| Compound | Symmetry | Method | Formation energy from the elements [eV per atom] |
|---|---|---|---|
| tetragonal Ag2PdCl4 | P4/mmm | r²SCAN | -0.59 |